crystal, space group, system, theory, remark, result, observed
Ca6SO2Cl6, P-31m, -, GAM, -, ⟨ε_∞⟩ 3.115; long-wavelength index of refraction (isotropic average) 1.765; birefringence Δn (n_e − n_o) -0.098, -
Zr4AuIn3, P4/mmm, -, PET-OMAD-S (machine-learned potential), -, lowest optical phonon frequency at Γ (imaginary shown as negative) 51.81 cm-1, -
SrAu4ZnIn, -, "film, in (100) orientation,, about 7 Å thick, with Cu for the outermost Au", HISS, -, workfunction 3.97 eV, -
V4SiSe8, F-43m, "(001) surface, 5.0 Å film", DFT (PBEsol), -, density of states within about 0.2 eV of the Fermi energy 0.588 states/eV per atom; spin polarisation in the vicinity of the Fermi level -71.76 %; highest spin moment of any atom 0.483 Bohr magnetons, -
KLaTi2O6, Imm2, -, DD-RSH-CAM, -, computed largest spacing between adjacent energy levels near the Fermi level 4.427 eV; computed energy gap between occupied and unoccupied states 4.427 eV, -
HgZn2SSe2, Cm, -, HISS, -, computed E_gap 1.80 eV, -
Pt2NiAg, -, "(11-20) film, about 8 Å thick", hybrid DFT (HSE06), doubtful, workfunction 4.52 eV, -
InAu2Sb, Pmmn, -, MACE-MPA-0 (machine-learned potential), -, G_H 14.55 GPa; isotropic Young's modulus in the Voigt–Reuss–Hill (VRH) scheme 41.00 GPa; polycrystalline Poisson's ratio ν (Hill average) 0.409; longitudinal wave speed c_L in a polycrystal 2.928 km/s; isotropic aggregate V_S 1.151 km/s; θ_D^el 135.0 K, -
K2Sn3Te5, C2/m, "(100)-oriented surface, 6.8 Å film", hybrid DFT (HSE06), -, valence band maximum below the vacuum level 3.84 eV, -
IrPtCuAl, F-43m, "neutral vacancy on the Ir sublattice, 32-atom cell", DFT (r2SCAN), -, average displacement of first-nearest-neighbor atoms away from the defect site -0.085 Å; largest host-atom relaxation distance 0.127 Å, -
Sr3InAlSi2, Imm2, "(010)-oriented surface, 11.9 Å film", r²SCAN+SOC, -, density of states within about 0.2 eV of the Fermi energy 0.407 states/eV per atom, -
ScZr2Al, P4/mmm, -, SG4, -, density of states within about 0.4 eV of the Fermi energy 0.949 states/eV per atom, -
HfTi2V2N5, I4/mmm, "(001) surface, 10.6 Å film", optPBE-vdW, -, computed E_gap 0.00 eV, -
HgIn4As4Se, R3m, -, SCAN+rVV10, -, computed energy gap between occupied and unoccupied states 0.000 eV, -
Sn2OFBr, Cmme, "(110)-oriented surface, 10.3 Å film", DFT (r2SCAN), -, valence band maximum below the vacuum level 5.51 eV, -
K3ReH6, Fm-3m, "Sr-for-K substitution (6-fold site), 1 in 12", DFT (PBEsol), -, total spin magnetic moment of the cell 7.001 Bohr magnetons; highest spin moment of any atom 1.660 Bohr magnetons, -
CoCrFeO4, Imma, "neutral vacancy on the O sublattice (next to 1 Co, 2 Cr and 1 Fe), 28-atom cell", HISS, "not the ground state; doubtful: the run may have ended in a false, metastable or unconverged electronic or spin state", total spin magnetic moment of the cell 42 Bohr magnetons, -
Fe4Rh5Cu, P4/mmm, -, DFT (PBEsol), without LO-TO splitting, top zone-centre optical mode 260 cm-1, -
Ta3Mo, Pmma, "neutral vacancy on the Ta sublattice (site 2 of 3), 32-atom cell, Mo-rich", r²SCAN+SOC, doubtful: it includes the strain energy of another functional's geometry, ΔE_f 3.29 eV, -
Ga6P2AsSb3, P1, "neutral vacancy on the Ga sublattice (site 6 of 6), 24-atom cell, from the pure elements", DFT (r2SCAN), doubtful, ΔE_f 2.51 eV, -
B4 MgSe, -, "Na-for-Mg substitution, 1 in 18", hybrid DFT (HSE06), -, computed largest spacing between adjacent energy levels near the Fermi level 3.233 eV; computed energy gap between occupied and unoccupied states 0.000 eV; total spin magnetic moment of the cell 1 Bohr magnetons; highest spin moment of any atom 0.178 Bohr magnetons, "undoped MgSe (zincblende, F-43m): band gap 4.0 eV"
BaFeRhP2, I-4m2, "(100)-oriented surface, 3.8 Å film", hybrid DFT (HSE06), doubtful, spin polarisation in the vicinity of the Fermi level -43.14 %, -
InGa2Al3Sb2P4, P1, -, HSE12s, doubtful: it includes the strain energy of another functional's geometry, ΔH_mix relative to InGa2Al3Sb6 (R3) and InGa2Al3P6 (R3) 43.71 meV per atom, -
Ba2MgP2, Cmc21, "(100) surface, 8.9 Å film", DFT (PBEsol), -, valence band maximum below the vacuum level 3.25 eV, -
IrPt2Sn4, R-3m, -, PET-OMat-S (machine-learned potential), -, volume 21.6 A^3/atom, -
LiNbO3-type ZnGeO3, R3c, "Re-for-Ge substitution, 1 in 8", DFT (r2SCAN), -, computed largest spacing between adjacent energy levels near the Fermi level 1.457 eV; computed energy gap between occupied and unoccupied states 0.825 eV, -
Ge3N4, I41/amd, "Mo-for-Ge substitution (6-fold site), 1 in 12", DFT (r2SCAN), -, total spin magnetic moment of the cell 2 Bohr magnetons, -
TlAlI4, P21/c, "neutral vacancy on the I sublattice (site 2 of 4), 24-atom cell", PBEsol+SOC, -, total spin magnetic moment of the cell 1.065 Bohr magnetons; highest spin moment of any atom 0.170 Bohr magnetons; largest single-atom μ_orb (magnitude) 0.008 Bohr magnetons, -
Cu6TaVTe8, P-4m2, "neutral vacancy on the Te sublattice (next to 3 Cu and 1 Ta), 32-atom cell", r²SCAN+D3(BJ)-ATM, -, computed largest spacing between adjacent energy levels near the Fermi level 0.753 eV; computed energy gap between occupied and unoccupied states 0.753 eV, -
PtSe4, P21/c, "2D sheet, 1 layer", r²SCAN+D3(BJ), -, mean nearest-neighbor separation 2.374 Å; vertical distance between the top and bottom atoms 3.814 Å; a 4.971 Å; unit cell dimension b 6.933 Å, -
BiAsS3, Pnma, -, r²SCAN+rVV10, doubtful: it relaxed to a cell whose proportions differ from the given one's by over 8%, volume 23.5 A^3/atom, -
FeSeS, P213, -, DFT-LDA, -, electron effective mass 0.50 m_0, -